{"formula": "Ge₂S₂SeTe", "sg": "Pm", "case": "(100) plane strained biaxially by +0.5%", "xc": "r2SCAN+D3(BJ)", "lattice parameter along the a axis [Å]": 6.278, "b lattice parameter [Å]": 3.427, "cell parameter along the c axis [Å]": 6.418, "theoretical density [g/cm³]": 5.002, "mean NN distance [Å]": 2.461, "shortest bond length from Ge to its first coordination sphere [Å]": 2.361}